Simulation summary

Q: What does G0W0@ωB97X-D3(BJ)//ωB97X-D3(BJ) give for gaseous La(OEt)3 (name: triethoxolanthanum) (remark: not checked against measurements)?
A: The electron binding energy of occupied level 7, numbered downward from the highest with degenerate levels taken together is 14.7 eV, the electron binding energy of occupied level 8, numbered downward from the highest with degenerate levels taken together is 14.9 eV, the electron binding energy of occupied level 9, numbered downward from the highest with degenerate levels taken together is 15.4 eV, the electron binding energy of occupied level 10, numbered downward from the highest with degenerate levels taken together is 19.4 eV, the electron binding energy of occupied level 11, numbered downward from the highest with degenerate levels taken together is 23.0 eV and the electron binding energy of occupied level 12, numbered downward from the highest with degenerate levels taken together is 25.0 eV.

Q: What does G0W0@ωB97X-D3(BJ)//ωB97X-D3(BJ) give for gaseous RhF5 (name: rhodium pentafluoride) (remark: not checked against measurements)?
A: The electron binding energy of occupied level 7, numbered downward from the highest with degenerate levels taken together is 15.8 eV, the electron binding energy of occupied level 8, numbered downward from the highest with degenerate levels taken together is 15.9 eV, the electron binding energy of occupied level 9, numbered downward from the highest with degenerate levels taken together is 16.4 eV, the electron binding energy of occupied level 10, numbered downward from the highest with degenerate levels taken together is 16.9 eV, the electron binding energy of occupied level 11, numbered downward from the highest with degenerate levels taken together is 17.4 eV and the electron binding energy of occupied level 12, numbered downward from the highest with degenerate levels taken together is 18.1 eV.